Task: estimate the DFT-r2SCAN result for a Fe dopant on a Co site (FeCo) (site 6 of 6) in Ru<sub>3</sub>IrCo<sub>3</sub> (space group P3m1) (16.7% Fe).
Answer: lattice constant a 2.667 Å, lattice constant c 28.93 Å, mean distance from the doped site to its 12 nearest neighbours 2.595 Å and change in volume per atom 0.796 %

Measurements on Sc2CdS4 (Fd-3m) find a = 10.733 Å (spinel).
Q: What does DFT-r2SCAN give for Sc<sub>2</sub>CdS<sub>4</sub> (space group Fd-3m)?
A: The lattice constant a is 10.79 Å.

Task: estimate the DFT-PBEsol result for Fe2Co3Pt4 (space group C2/m).
Answer: lattice constant a 8.263 Å, lattice constant b 3.749 Å, lattice constant c 7.863 Å and β of the conventional cell 107.5 °

Task: estimate the DFT-r2SCAN result for an As dopant on an Al site (AsAl) in P-Ti<sub>3</sub>AlC (25% As).
Answer: lattice constant a 4.154 Å, mean distance from the doped site to its 12 nearest neighbours 2.954 Å and change in volume per atom -0.959 %

Task: estimate the DFT-HSE06 result for P substituting for N (next to 2 Al and 2 Sc) in Sc5Al3N8 (space group P-4) (1 in 16).
Answer: lattice constant a 4.810 Å, lattice constant c 9.180 Å, mean distance from the doped site to its 4 nearest neighbours 2.338 Å and change in volume per atom 3.749 %

Q: What does DFT-r2SCAN give for a Cl dopant on an I site (ClI) (site 1 of 2) in KScTl<sub>2</sub>I<sub>6</sub> (space group R3) (1 in 18)?
A: The lattice constant a is 8.441 Å, the lattice constant c is 21.32 Å, the mean distance from the doped site to its nearest neighbour is 2.447 Å and the change in volume per atom is -1.917 %.

Task: estimate the DFT-r2SCAN result for a Sb dopant on a Sn site (SbSn) in GeSi<sub>3</sub>C<sub>3</sub>Sn (space group Pm) (1 in 4).
Answer: lattice constant a 5.800 Å, lattice constant b 3.284 Å, lattice constant c 5.924 Å, mean distance from the doped site to its 4 nearest neighbours 2.423 Å and change in volume per atom 1.048 %

Q: What does DFT-r2SCAN give for a Zn dopant on a Co site (ZnCo) in Mg<sub>2</sub>CrCo<sub>3</sub>S<sub>8</sub> (space group R-3m) (1 in 6) (remark: not the ground state)?
A: The lattice constant a is 7.007 Å, the lattice constant c is 17.24 Å, the mean distance from the doped site to its 6 nearest neighbours is 2.460 Å and the change in volume per atom is 1.989 %.

Q: What does DFT-r2SCAN give for Ta substituting for Y in AlB2-type YB2 (space group P6/mmm) (1 in 8)?
A: The lattice constant a is 3.267 Å, the lattice constant c is 3.781 Å, the mean distance from the doped site to its 12 nearest neighbours is 2.591 Å and the change in volume per atom is -4.079 %.

Q: What does DFT-r2SCAN give for a N dopant on an O site (NO) (6-fold site) in Ba<sub>2</sub>Lu<sub>2</sub>O<sub>5</sub> (space group P4/mmm) (1 in 20)?
A: The lattice constant a is 4.304 Å, the lattice constant c is 8.372 Å, the mean distance from the doped site to its 2 nearest neighbours is 2.105 Å and the change in volume per atom is 0.376 %.

Q: What does DFT-r2SCAN give for Y2ScRh3 (space group Cmmm)?
A: The lattice constant a is 4.740 Å, the lattice constant b is 14.20 Å, the lattice constant c is 3.355 Å, the density is 7.819 g/cm³, the mean distance to the nearest neighbour is 2.844 Å and the shortest distance between two atoms is 2.811 Å.

Task: estimate the DFT-PBEsol result for Cu2Sb3 (space group R-3c).
Answer: lattice constant a 6.996 Å, lattice constant c 14.89 Å, density 7.772 g/cm³, mean distance to the nearest neighbour 2.573 Å and shortest distance between two atoms 2.528 Å

Task: estimate the DFT-r2SCAN result for a Mg dopant on a Mn site (Mg<sub>Mn</sub>) in NbVMn<sub>2</sub> (space group P4/mmm) (12.5% Mg).
Answer: lattice constant a 2.984 Å, lattice constant c 6.001 Å, mean distance from the doped site to its 14 nearest neighbours 2.797 Å and change in volume per atom 3.150 %

Experimentally, Pt2Sn3 (P63/mmc) has a = 4.334, c = 12.96 Å (hexagonal, X-ray diffraction).
Q: What does DFT-r2SCAN give for Pt<sub>2</sub>Sn<sub>3</sub> (space group P6<sub>3</sub>/mmc)?
A: The lattice constant a is 4.369 Å and the lattice constant c is 13.07 Å.

Task: estimate the DFT-r2SCAN result for Y<sub>5</sub>PtTe<sub>4</sub> (space group I4/mmm).
Answer: lattice constant a 4.273 Å, lattice constant c 31.15 Å, density 6.717 g/cm³, mean distance to the nearest neighbour 2.946 Å and shortest distance between two atoms 2.659 Å

Q: What does r²SCAN+D3(BJ) give for Ta<sub>2</sub>NbMo<sub>2</sub>S<sub>10</sub> (space group Cm)?
A: The lattice constant a is 12.26 Å, the lattice constant b is 3.270 Å, the lattice constant c is 14.54 Å, the density is 5.726 g/cm³, the mean distance to the nearest neighbour is 2.426 Å and the β of the conventional cell is 105.8 °.

Task: estimate the DFT-PBEsol result for a Mo dopant on a Ta site (Mo<sub>Ta</sub>) in Ta<sub>2</sub>V<sub>3</sub>Ni (space group R-3m) (1 in 8).
Answer: lattice constant a 4.848 Å, lattice constant c 12.37 Å, mean distance from the doped site to its 16 nearest neighbours 2.903 Å and change in volume per atom -0.718 %

Task: estimate the r²SCAN+D3(BJ) result for a Rh dopant on a Te site (RhTe) in β-GaTe (1 in 16).
Answer: lattice constant a 4.053 Å, lattice constant c 16.30 Å, mean distance from the doped site to its 3 nearest neighbours 2.381 Å and change in volume per atom -4.880 %

Q: What does DFT-r2SCAN give for an Y dopant on a Cr site (YCr) in Cr<sub>3</sub>Si (space group Pm-3n) (1 in 24)?
A: The lattice constant a is 4.537 Å, the mean distance from the doped site to its 14 nearest neighbours is 2.721 Å and the change in volume per atom is 3.853 %.

Task: estimate the DFT-PBEsol result for a Mn dopant on a Ni site (MnNi) in NiFe (space group P6<sub>3</sub>/mmc) (1 in 18).
Answer: lattice constant a 2.472 Å, lattice constant c 8.127 Å, mean distance from the doped site to its 12 nearest neighbours 2.490 Å and change in volume per atom -0.070 %

Q: What does DFT-r2SCAN give for Sr<sub>9</sub>YAg<sub>4</sub>Zn<sub>2</sub> (space group Cm) (middle pair)?
A: The lattice constant a is 15.60 Å, the lattice constant b is 11.94 Å, the lattice constant c is 11.94 Å and the shortest distance between the two Y atoms is 4.154 Å.

Task: estimate the DFT-PBEsol result for CoPt2Al (space group I4/mmm).
Answer: lattice constant a 3.874 Å and lattice constant c 7.198 Å

Task: estimate the DFT-PBEsol result for W substituting for Ti in Ti2PtNiCu2Al2 (space group P-4m2) (1 in 8).
Answer: lattice constant a 4.204 Å, lattice constant c 6.091 Å, mean distance from the doped site to its 14 nearest neighbours 2.775 Å and change in volume per atom 0.108 %

Q: What does DFT-r2SCAN give for a Ta dopant on a Hf site (TaHf) in tetragonal perovskite SrHfO<sub>3</sub> (25% Ta)?
A: The lattice constant a is 5.735 Å, the lattice constant c is 8.233 Å and the change in volume per atom is -1.016 %.

Q: What does DFT-r2SCAN give for Ta<sub>13</sub>Mo<sub>3</sub> (space group Amm2)?
A: The lattice constant a is 6.535 Å, the lattice constant b is 9.189 Å and the lattice constant c is 9.348 Å.

Task: estimate the DFT-r2SCAN result for an Al dopant on a Nb site (AlNb) in NbO (space group Pm-3m) (1 in 12).
Answer: lattice constant a 4.199 Å, mean distance from the doped site to its 4 nearest neighbours 2.053 Å and change in volume per atom -1.313 %

Q: What does DFT-r2SCAN give for BaNi<sub>2</sub>Sn<sub>2</sub>O<sub>7</sub> (space group I4/mmm) (remark: not the ground state)?
A: The lattice constant a is 4.150 Å and the lattice constant c is 16.99 Å.

Task: estimate the DFT-r2SCAN result for Y3Ru2Ge4 (space group C2/m).
Answer: lattice constant a 10.73 Å, lattice constant b 4.315 Å, lattice constant c 8.145 Å, density 7.089 g/cm³, mean distance to the nearest neighbour 2.607 Å and β of the conventional cell 109.3 °

Q: What does DFT-r2SCAN give for a Sr dopant on a Na site (SrNa) (site 2 of 2) in Na<sub>2</sub>CdSnS<sub>4</sub> (space group I-4) (1 in 8)?
A: The lattice constant a is 6.672 Å, the mean distance from the doped site to its 4 nearest neighbours is 2.941 Å and the change in volume per atom is -0.876 %.

Q: What does DFT-r2SCAN give for Mg substituting for Ga (site 1 of 4) in Ga6P2As3Sb (space group Pmm2) (1 in 12)?
A: The lattice constant a is 3.965 Å, the lattice constant b is 12.16 Å, the lattice constant c is 5.734 Å, the mean distance from the doped site to its 4 nearest neighbours is 2.567 Å and the change in volume per atom is 1.120 %.

Task: estimate the DFT-r2SCAN result for W substituting for Ti in TiNb2TaC4 (space group P4/mmm) (12.5% W).
Answer: lattice constant a 4.440 Å, lattice constant c 4.448 Å, mean distance from the doped site to its 6 nearest neighbours 2.228 Å and change in volume per atom 0.048 %

Task: estimate the DFT-r2SCAN result for an In dopant on a Pd site (InPd) (3-fold site) in Sr<sub>2</sub>Pd<sub>4</sub>As<sub>3</sub> (space group I-4m2) (1 in 20).
Answer: lattice constant a 4.348 Å, lattice constant c 20.02 Å, mean distance from the doped site to its 3 nearest neighbours 2.715 Å and change in volume per atom 0.971 %